* infinite-layer CaCuO2: PBE+U density of states N(E) averaged over approximately EF ± 0.4 eV 0.177 states/eV per atom
* SnSi3Ge3C (space group Cm): PET-MAD-S 1.6 (machine-learned potential) polycrystalline transverse sound velocity 3.232 km/s, θD from elastic constants 396.1 K
* ordered CuAl0.5In0.5Se2 (space group I-4): DFT (PBE) theoretical density 5.104 g/cm^3, nearest-neighbor distance averaged over all atoms 2.465 Å, lattice parameter a 5.755 Å, c-axis length 11.49 Å, average distance from In to its 4 nearest neighbors 2.642 Å, average distance from Al to its 4 nearest neighbors 2.441 Å
* TaNbV2O10 (space group P4), N substituting for O (site 4 of 4), 1 in 20: DFT (PBEsol) substitutional energy 5.3 eV